compound & symmetry & system & theory & remark & result \\
\hline
SiCl$_{2}$I* → SiCl$_{2}$* + I* on the Si-terminated Mo$_{3}$Si(110) surface & - & - & harmonic transition-state theory on r2SCAN+rVV10//rev-vdW-DF2 & the same calculation in rev-vdW-DF2 missed its lab check on barriers & log10(k$_{1}$/s⁻¹), forward step, T = 200 °C 11.7; log10(k$_{1}$/s⁻¹), forward step, T = 300 °C 11.9; log10(k$_{1}$/s⁻¹), forward step, T = 400 °C 12.0; log10 k$_{b}$ (s⁻¹ per site, unit coverages) at 300 °C 11.4 \\
amorphous mixed oxide of indium, gallium and zinc in the atomic proportions 4:2:3 & - & O atom (bonded to 2 In and 2 Zn; 2.62 Å from the defect) at an O vacancy holding one H (charge -1; as H on metal; the missing O was bonded to 3 In and 1 Zn; nearest metals In at 1.9 Å, In at 2.2 Å, In at 2.2 Å, In at 2.4 Å and Zn at 2.9 Å) & HSE06 on r2SCAN geometries & such values missed their lab check; a learned potential made the glass; it may ionize in a larger cell; metals trap two of the electrons, and in HSE06 such forms are almost never as stable as charge +1 & ¹⁷O quadrupole coupling C_Q (eQV_zz/h) 3.15 MHz \\
titanium self-diffusion along the symmetric [1$\bar{2}$10] tilt grain boundary on the (10$\bar{1}$2) plane in hcp Ti & - & - & RPBE & the same calculation in r2SCAN missed its lab check; not relaxed in its magnetic state & [10$\bar{1}$$\bar{1}$] diffusion activation energy, migration plus any defect formation 1.91 eV; activation energy difference relative to bulk diffusion, along the easiest direction -0.93 eV \\
CO$_{2}$* → CO* + O* on the Si-terminated Mo$_{5}$Si$_{3}$(110) surface & - & - & r2SCAN+rVV10//rev-vdW-DF2 & not checked against measurements & reaction energy with each species adsorbed separately -1.47 eV \\
short-circuited thin-film capacitor of (001)-oriented P4mm BaTiO$_{3}$ contacted by the SrO planes of two SrRuO$_{3}$(001) electrodes & - & 21 cation layers, TiO$_{2}$-terminated, cubic perovskite SrRuO$_{3}$ strained to match the film, abrupt interfaces, single domain & spin-polarized r2SCAN+rVV10 on geometries relaxed without spin & the same calculation in r2SCAN+rVV10 missed its lab check; includes any change in the interface's bonding & Φ$_{n}$(P away from electrode) − Φ$_{n}$(P toward electrode) 0.88 eV \\
gaseous As(OMe)2 & - & name: dimethoxoarsenic & CCSD(T)//ωB97X-D3(BJ) & not checked against measurements & vertical IP 7.80 eV; IP_ad 6.90 eV; electron affinity (vertical) 0.69 eV; adiabatic EA 0.97 eV; anion VDE 1.15 eV \\
GaN & P6$_{3}$mc & vacancy on the N sublattice at the (10$\bar{1}$0) inversion domain wall (IDB* model), in the q = +1 charge state & DFT-r2SCAN & not checked against measurements & segregation energy at the site closest to the fault plane (negative = bound) -0.254 eV \\
Al$_{2}$Pt & Fm$\bar{3}$m & vacancy-mediated Al self-diffusion jump, d = 2.95 Å, Δ(x, y, z) = (0, 0, 0.5) in fractional coordinates & DFT-r2SCAN & not checked against measurements & migration barrier 1.05 eV \\
Al & Fm$\bar{3}$m & Ni substitutional (NiAl) & LAK + defect scattering theory & - & residual resistivity per atomic percent in the dilute limit 2.16 μΩ cm per at.% \\
amorphous InGaZnO4 of low density (5.53 g/cm³) & - & Ga atom (neighbours O at 1.82, 1.85 and 1.87 Å; H at 1.60 Å; nearest metal Zn at 2.88 Å; 1.6 Å from the defect) at an O vacancy holding two H (charge +2; as one H on metal and a hydroxyl; the missing O was bonded to 1 In and 2 Ga; nearest metals Ga at 1.7 Å, In at 2.2 Å, Ga at 2.5 Å, Zn at 3.0 Å and Ga at 3.5 Å) & HSE06 on r2SCAN geometries & such values missed their lab check; a learned potential made the glass & ⁷¹Ga quadrupole coupling C_Q (eQV_zz/h) 14.1 MHz; asymmetry parameter of the nuclear quadrupole interaction 0.73 \\
α-quartz SiO$_{2}$ & - & substitutional Pb impurity at the Si site (PbSi), charge +1, spin 1/2, about C1 symmetry, nucleus: O with 2 Si at 1.59 to 1.64 Å, 2.49 Å from the atom with the most spin & DFT-HSE06 & HSE06, which gave the structure, may spread the hole too far & local p-channel spin population (PAW-sphere projection) 0.075 electrons \\
O elimination from cyclo[CH(O)CHCHCHCHCH]* to give C$_{6}$H$_{6}$* and O* on the (10$\bar{1}$5) facet of Ru & - & - & rev-vdW-DF2 & this method missed its lab check & forward activation barrier from the adsorbed reactant 0.53 eV \\
AlNi & Pm$\bar{3}$m & substitutional Mg impurity at the Al site (MgAl) & DFT-r2SCAN & not checked against measurements & dissolution energy of Mg with elemental bulk Mg and Al as reference states 1.06 eV \\
the gas-phase dissociative electron attachment e⁻ + AlH2(SiMe3) → AlH(SiMe3)⁻ + H & - & - & ωB97M-V//ωB97X-D3(BJ) & not checked against measurements & thermochemical threshold E$_{th}$(0 K) 2.24 eV \\
one Nb atom on a free-standing octahedral (1T) PtSe$_{2}$ monolayer missing one Se atom from its upper face & - & - & rev-vdW-DF2 on r2SCAN+rVV10 geometries & the same calculation in r2SCAN+rVV10 missed its lab check & transition-state energy for penetration relative to the free atom -3.62 eV \\
the reactant complex of the gas-phase reaction HfCpCl3 + Si(OH)(NH2)3 → Hf(OSi(NH2)3)CpCl2 + HCl & - & singlet; second reactant: a molecular model of a silanol on nitride; surface modeled: silicon nitride & PBE0-D3(BJ)//ωB97X-D3(BJ) & not checked against measurements & H$_{rel}$ (298 K, separated reactants as zero) -97.4 kJ/mol \\
gas-phase dissociative electron attachment e⁻ + nPrCOOH → CH3CH2CH2CO⁻ + OH & - & parent molecule: butyric acid & ωB97M-V//ωB97X-D3(BJ) & not checked against measurements & thermochemical threshold E$_{th}$(0 K) 4.24 eV \\
CH2NH adsorbed on Ni/Si-terminated NiSi(010) (axes b < a < c) & - & - & detailed balance with unit sticking on r2SCAN+rVV10//rev-vdW-DF2 & the same calculation in rev-vdW-DF2 missed its lab check on binding energies & log10(k$_{des}$/s⁻¹) at 200 °C -11.7; log10(k$_{des}$/s⁻¹) at 300 °C -6.6; log10(k$_{des}$/s⁻¹) at 400 °C -3.0 \\
polar orthorhombic (Pca21) Hf0.5Zr0.5O2 with Y on 6.25% of the cation sites and compensating vacancies on 1.56% of the O sites & - & (111) film at 0% biaxial strain, one quasi-random Hf15Zr15Y2O63 cell, uniform polarization reversal with the polar and spacer layers swapping roles & DFT (LDA) & the same calculation in r2SCAN+rVV10 missed its lab check; real films switch at far lower fields & intrinsic coercive field from max. dE/dP along the path, forward switching 9.6 MV/cm; intrinsic coercive field for backward switching, from the steepest slope of the energy path 7.7 MV/cm \\
lithium–tungsten neutral-atom pair in isolation & - & head-on impact, CM-frame energies, lowest electronic state obtained & scalar-relativistic LDA & not checked against measurements; lacks spin-orbit coupling, which matters here & minimum internuclear distance at a collision energy of 1 eV 1.705 Å; minimum internuclear distance at a collision energy of 3 eV 1.526 Å; minimum internuclear distance at a collision energy of 10 eV 1.216 Å; minimum internuclear distance at a collision energy of 30 eV 0.983 Å; minimum internuclear distance at a collision energy of 100 eV 0.737 Å \\
substitutional B at the Si site 4.2 Å below the Ru/Si-terminated CsCl-type RuSi(110) surface & - & - & rev-vdW-DF2 & - & vertical position of B above the clean surface's outermost atoms -3.72 Å; off-site displacement of B 0.76 Å; distance from the boron atom to its nearest ruthenium neighbor 2.12 Å; distance from the boron atom to its nearest silicon neighbor 2.27 Å; net Bader charge of B 0.00 e; maximum host-atom displacement Δr$_{max}$ 0.08 Å \\
In DB (neighbors: 2 P, 1 O) near the Al$_{2}$O$_{3}$/InP(001) interface (In-terminated InP) & - & 0.4 Å into InP from interface 1 (cation-terminated top (001) face of InP, in contact with Al$_{2}$O$_{3}$) & DFT-HSE06 & one site in one model; includes a wider rearrangement of the stack; this method failed its lab check on Si and SiC & Fermi level position above the InP VBM where the stable charge state changes between +1 and 0 1.32 eV \\
the gas-phase dissociative electron attachment e⁻ + IrCl(PF3)2 → IrCl(PF3)⁻ + PF3 & - & - & PBE0-D3(BJ)//ωB97X-D3(BJ) & not checked against measurements; includes a large, rough spin-orbit shift & thermochemical threshold E$_{th}$(0 K) -0.65 eV \\
the reaction TiF4* + H* → TiF3* + HF* on N/Ti-terminated TiN(100) & - & - & RPBE//rev-vdW-DF2 & freeing the products takes more than this barrier; a reactant or product has no intact minimum & reaction barrier referenced to the separately adsorbed reactants 1.95 eV \\